First-principles data

formula  space group  method  V local moment [Bohr magnetons]
CsTl2VCl6  R-3  r2SCAN+U+rVV10  1.76